First-principles data

Crystal & Symmetry & Theory & Remark & Formation energy [eV per atom] \\
\hline
triclinic Nb$_{2}$AgO$_{6}$ & P$\bar{1}$ & LDA & doubtful: it includes the strain energy of another functional's geometry & -2.38 \\
orthorhombic SrZn$_{2}$O$_{3}$ & Immm & LDA & doubtful: it includes the strain energy of another functional's geometry & -2.17 \\
triclinic C$_{6}$H$_{6}$N$_{2}$O$_{2}$S & P$\bar{1}$ & r2SCAN+rVV10 & - & -0.21 \\
cubic K$_{2}$ZrTaN$_{6}$ & Fm$\bar{3}$m & MACE-MPA-0 (machine-learned potential) & - & 0.18 \\